Computed values

Crystal	Space group	System	experimental value	Theory	Remark	Result
AgGaS2	P-4m2	-	AgGaS2 (I-42d): shear modulus = 19 GPa, Young's modulus = 52 GPa	optPBE-vdW	-	Hill shear modulus 19.22 GPa; VRH-averaged elastic modulus E 52.03 GPa; C11 95.97 GPa; C12 26.64 GPa; C13 50.36 GPa; C33 89.53 GPa
orthorhombic Ni3Cu3Rh2	No. 47	superlattice period 1 + 1	-	DFT-PBEsol	doubtful	N(E) within ~0.4 eV of E_F 1.424 states/eV per atom
monoclinic Pt2SnZrS2Se6	No. 6	superlattice period 2 + 2	-	rev-vdW-DF2	-	formation energy per atom -0.64 eV atom⁻¹
orthorhombic PtRuV2	No. 47	superlattice period 3 + 3	-	vdW-DF-cx	doubtful: it includes the strain energy of another functional's geometry	formation energy per atom -0.34 eV atom⁻¹
ZrSeHI	-	atomically thin sheet, bilayer, one layer rotated by 180°, Se directly above H	-	vdW-DF-cx	doubtful	E_vac − E_VBM 2.90 eV
ZnGaPO	Pmc21	-	-	MACE-MPA-0 (machine-learned potential)	-	cell volume per atom 16.1 Å^3/atom
monoclinic Sn3In3Ni4	No. 13	superlattice period 2 + 2	-	HISS	-	calculated bandgap energy 0.00 eV
tetragonal Cs2Cd2PBi	No. 99	-	-	DFT-PBEsol	-	formation energy per atom -0.31 eV atom⁻¹
tetragonal In2Cd2AuRh	No. 99	superlattice period 1 + 1	-	PBEsol+DMFT	-	largest persistent d-electron local moment in the paramagnet 0.039 μ_B; maximum equal-time d-shell moment 1.056 μ_B; QP mass enhancement 1.040
cubic AlCoBe4	No. 216	-	-	PET-OMat-S (machine-learned potential)	-	Hill shear modulus 145.7 GPa; VRH-averaged elastic modulus E 328.5 GPa; C11 351.1 GPa; C12 44.93 GPa; C44 140.9 GPa; polycrystalline Poisson's ratio ν (Hill average) 0.128
BaMg2CuIn	I4mm	-	-	vdW-DF2	-	N(E) within ~0.4 eV of E_F 0.747 states/eV per atom
orthorhombic AlAuPt	No. 67	superlattice period 2 + 2	-	hybrid DFT (HSE06)	-	cell volume per atom 15.5 Å^3/atom
monoclinic ordered GaP0.5Sb0.25As0.25	No. 8	superlattice period 1 + 1	-	GFN1-xTB (tight binding)	-	bulk modulus 62 GPa
orthorhombic Al5Ru6Ge	No. 65	-	-	DFT (r2SCAN)	-	N(E) within ~0.4 eV of E_F 0.649 states/eV per atom
L12-ordered Pt3Cr	-	-	saturation moment per atom = 0.545 μB (Cu3Au type, 0 K, ordered state)	DFT-PBEsol	-	magnetic moment 0.67 Bohr magnetons per atom
tetragonal Ni2CoFe	No. 123	-	-	MS1	-	formation energy per atom -0.15 eV atom⁻¹
rhombohedral MoNbS4	No. 166	superlattice period 1 + 1	-	rev-vdW-DF2	-	cell volume per atom 18.6 Å^3/atom
Ba2AgAuIn	Pmmm	1 + 1 superlattice	-	PET-MAD-S 1.6 (machine-learned potential)	-	bulk modulus 34 GPa
TaMoMnGe	F-43m	-	-	DFT-PBEsol	-	N(E) within ~0.4 eV of E_F 0.798 states/eV per atom; spin polarization ratio near the Fermi energy -39.88 %; largest atomic spin magnetic moment 1.541 μ_B
Cu2C2N2SeS	Pm	3 + 3 superlattice	-	revTPSS	-	directionally averaged hole effective mass (harmonic mean) 0.676 m0
monoclinic AuAgO2	No. 11	superlattice period 2 + 2	-	HSE06+D3(BJ)	-	E_onset (α = 10 μm⁻¹) 0.916 eV; reflectance at 589 nm 34.80 %; refractive index at 589 nm 3.135; optical extinction coefficient at a wavelength of 589 nm 1.461; refractive index at 193 nm 1.956; optical extinction coefficient at a wavelength of 193 nm 1.390
monoclinic ordered Mg0.5Cd0.5S0.25Se0.75	No. 8	-	-	hybrid DFT (HSE06)	-	unit-cell parameter a 15.59 angstrom; cell length b 4.233 angstrom; length of lattice vector c 7.333 angstrom; density ρ 4.219 g cm⁻³; mean NN distance 2.554 angstrom; lattice angle β of the conventional cell 118.1 degrees
monoclinic Co4Rh	No. 12	-	-	DFT-PBEsol	-	cell volume per atom 11.2 Å^3/atom
hexagonal NbS	No. 187	-	-	WC	-	calculated bandgap energy 0.00 eV
orthorhombic Pd2V	No. 71	-	-	DFT-PBEsol	-	N(E) within ~0.4 eV of E_F 0.823 states/eV per atom; Hill shear modulus 92.37 GPa; VRH-averaged elastic modulus E 243.5 GPa; polycrystalline Poisson's ratio ν (Hill average) 0.318; longitudinal acoustic velocity (polycrystalline average) 5.732 km/s; polycrystalline transverse sound velocity 2.960 km/s
monoclinic ordered NiZr0.5Ti0.5	No. 6	superlattice period 3 + 3	-	optB88-vdW	doubtful: it includes the strain energy of another functional's geometry	formation energy per atom -0.44 eV atom⁻¹
tetragonal KLaF4	No. 123	-	-	hybrid DFT (HSE06)	-	calculated bandgap energy 9.09 eV
Au3GaTe4	I-42m	-	-	r²SCAN+D4	-	N(E) within ~0.4 eV of E_F 0.469 states/eV per atom
Hf2RuRh	P4/mmm	4 + 4 superlattice	-	DFT-PBEsol	-	calculated bandgap energy 0.00 eV
monoclinic TiGeO4	No. 4	superlattice period 2 + 2	-	GLLB-SC	doubtful	directionally averaged hole effective mass (harmonic mean) 3.618 m0
monoclinic Cd2ScLaCs2S6	No. 12	superlattice period 1 + 1	-	DFT (r2SCAN)	-	cell volume per atom 29.1 Å^3/atom
Cr3Si-type PtTa3	-	-	-	DFT (r2SCAN)	-	density ρ 17.74 g cm⁻³; mean NN distance 2.661 angstrom; unit-cell parameter a 5.169 angstrom; Ta–neighbour distance averaged over the 14 closest atoms 3.004 angstrom